formula  space group  theory  remark  energy of mixing from Mg3La4Ge and Cd3La4Ge in the P4/mmm structure [meV/atom]
La8Cd3Mg3Ge2  I4/mmm  HSE06  doubtful: it includes the strain energy of another functional's geometry  3.074